4H-carborundum, Ti substitutional on Si adjacent to a Cl substitutional on C, 4H, Q = -1, total spin S = 1, k-site C and k-site Si, approximate Cs site symmetry by DD-PBE0 on HSE06 geometries -> net spin magnetization summed over all C sites 0.32 electrons, net spin magnetization summed over all Cl sites 0.08 electrons, net spin magnetization summed over all Si sites 0.39 electrons, net spin magnetization summed over all Ti sites 1.22 electrons